Compound; Space group; Case; Method; Result
PtV3GeSi3; P4mm, tetragonal; -; r²SCAN; density of states within about 0.2 eV of the Fermi energy 0.708 states/eV per atom
In3MgSr2; Cm, monoclinic; -; optB88-vdW; density of states within about 0.2 eV of the Fermi energy 0.415 states/eV per atom
Fe4Al3Si; P4/mmm; -; PBEsol+SOC; "density of states within about 0.2 eV of the Fermi energy 0.999 states/eV per atom; largest local magnetic moment (spin contribution) 0.659 μB; largest magnitude of the atomic orbital moment μ_L 0.037 μB"
Ga5N2PAs2; R3m, rhombohedral; on the lattice of Al5N2PAs2; rev-vdW-DF2; density of states within about 0.2 eV of the Fermi energy 0.080 states/eV per atom
Ir2BaO6; P-31m, trigonal; -; PBEsol; density of states within about 0.2 eV of the Fermi energy 0.691 states/eV per atom
NbRuCN; Amm2, orthorhombic; -; PBEsol; density of states within about 0.2 eV of the Fermi energy 0.488 states/eV per atom
SbB3N4; P-4m2, tetragonal; -; r2SCAN+D3(BJ); density of states within about 0.2 eV of the Fermi energy 0.161 states/eV per atom
Pt2ReTi3; P4/mmm, tetragonal; -; HSE06; "density of states within about 0.2 eV of the Fermi energy 0.616 states/eV per atom; Voigt–Reuss–Hill shear modulus 75.65 GPa; E_Hill 204.1 GPa; elastic stiffness constant C11 306.0 GPa; elastic stiffness constant C12 225.3 GPa; elastic stiffness constant C13 147.2 GPa"